Al3Hf12Ti (P4/mmm), neutral Hf self-interstitial, simulation box of 32 atoms by DFT (r2SCAN) => largest shift of a host atom 2.764 Å
Cu2O10P2U (C2/m), neutral interstitial H atom, simulation box of 30 atoms by DFT (PBEsol) => largest shift of a host atom 0.314 Å
In4SSe3 (Pm), neutral In self-interstitial, simulation box of 32 atoms by r2SCAN+D3(BJ) => largest shift of a host atom 0.330 Å
In2S5 (Cc), neutral S self-interstitial, simulation box of 28 atoms by DFT (r2SCAN) => largest shift of a host atom 0.371 Å
Al5PSb4 (I-4), neutral vacant P site, simulation box of 40 atoms by DFT (r2SCAN) (remark: doubtful: the cell's symmetry or starting geometry may have kept it from a lower structure) => largest shift of a host atom 0.301 Å
Au2PdZn3Zr3 (P-62m), neutral Zn self-interstitial, simulation box of 27 atoms by DFT (PBEsol) => largest shift of a host atom 2.000 Å
BaPd6Sb4 (P-6m2), neutral Sb antisite on the Pd site (11-fold site), simulation box of 33 atoms by DFT (r2SCAN) => largest shift of a host atom 0.890 Å
La5InTe4 (I4/m), neutral In interstitial, 30-atom cell by DFT (r2SCAN) => largest shift of a host atom 0.364 Å
Cr3GaHfSe8 (R3m), neutral interstitial F atom, simulation box of 26 atoms by DFT (r2SCAN) => largest shift of a host atom 0.896 Å
Ni2O6SnZr (R3), neutral Zr self-interstitial, simulation box of 40 atoms by DFT (r2SCAN) (remark: not the ground state) => largest shift of a host atom 1.080 Å
GaPdRh (I4mm), neutral Pd antisite on the Ga site, simulation box of 27 atoms by DFT (r2SCAN) => largest shift of a host atom 0.119 Å
Ag3Ba2MgSn4 (P-4m2), neutral interstitial N atom, simulation box of 30 atoms by DFT (r2SCAN) => largest shift of a host atom 0.220 Å